When SrHgIn₂Ge [I4mm] is calculated with BEEF-vdW, the lowest optical phonon at the zone centre (negative if imaginary) is -29.48 cm⁻¹.
We ran LDA on 1T-platinum disulfide (biaxial ε_∥ = +1.5%, (101̄0) plane) and found that its lowest optical phonon at the zone centre (negative if imaginary) is 291.1 cm⁻¹.
We ran GGA-PBEsol on Zr₃Si₄C₇ [R3m] and found that its lowest optical phonon at the zone centre (negative if imaginary) is -49.59 cm⁻¹.
We ran r²SCAN on In2CoNiSb2 [R3m] (-1% biaxial strain in the (10-10) plane) and found that its lowest optical phonon at the zone centre (negative if imaginary) is 76.57 cm⁻¹.
We ran r²SCAN on rocksalt indium phosphide [Fm3̄m] (biaxial ε_∥ = +1%, (110) plane) and found that its lowest optical phonon at the zone centre (negative if imaginary) is 133.8 cm⁻¹.
When RuAl2 [Fddd] (-1.5% uniaxial strain along [010]) is calculated with MACE-MPA-0 (machine-learned potential), the lowest optical phonon at the zone centre (negative if imaginary) is 129.8 cm⁻¹.
When sphalerite-type cadmium selenide (-3% uniaxial strain parallel to [110]) is calculated with optB86b-vdW, the lowest optical phonon at the zone centre (negative if imaginary) is 162.8 cm⁻¹.
When BaNiCuSi [P63mc] is calculated with GGA-PBEsol, the lowest optical phonon at the zone centre (negative if imaginary) is 37.94 cm⁻¹, the resistivity from phonons at 300 K (in the basal plane) is 13.73 μΩ cm, the resistivity from phonons at 300 K (along c) is 144.5 μΩ cm, the electron-phonon coupling constant λ is 0.371 and the electrons' mean free path at 300 K is 7.038 nm.
When Lu₅In [P4/mmm] is calculated with SevenNet-0 (machine-learned potential), the lowest optical phonon at the zone centre (negative if imaginary) is 26.52 cm⁻¹.
When Li₂HgSnTe₄ [I4̄2m] is calculated with GGA-PBEsol, the lowest optical phonon at the zone centre (negative if imaginary) is 29.26 cm⁻¹, the lattice thermal conductivity along the c axis at 300 K is 0.831 W/(m K) and the mean lattice thermal conductivity at 300 K with a single isotope of each element is 1.348 W/(m K).
We ran GGA-PBEsol on Be2SeTe [I-42d] (+0.75% biaxial strain in the (100) plane) and found that its lowest optical phonon at the zone centre (negative if imaginary) is 109.4 cm⁻¹, its mean electronic relative permittivity is 6.939 and its long-wavelength refractive index (mean over directions) is 2.634.
When LiBaSH [P4/nmm] is calculated with GGA-PBEsol, the lowest optical phonon at the zone centre (negative if imaginary) is 51.18 cm⁻¹, the mean electronic relative permittivity is 4.993, the long-wavelength refractive index (mean over directions) is 2.235 and the birefringence (extraordinary less ordinary index) is -0.037.
We ran PET-OMat-S (machine-learned potential) on rock-salt ZnO [Fm-3m] (+0.5% uniaxial strain along [001]) and found that its lowest optical phonon at the zone centre (negative if imaginary) is 193.3 cm⁻¹.
We ran GGA-PBEsol on CdZn₄S₅ [R3m] and found that its lowest optical phonon at the zone centre (negative if imaginary) is 37.90 cm⁻¹, its mean electronic relative permittivity is 6.198 and its long-wavelength refractive index (mean over directions) is 2.490. As measured, Cd0.2Zn0.8S (alloy) has an electronic permittivity of 5.1 (infrared reflection).
We ran HSE on LaY₂NC₂ [P3̄m1] (biaxial ε_∥ = -2%, (0001) plane) and found that its lowest optical phonon at the zone centre (negative if imaginary) is 102.0 cm⁻¹.
When SnWS₄ [P2/m] is calculated with rVV10, the lowest optical phonon at the zone centre (negative if imaginary) is -53.56 cm⁻¹.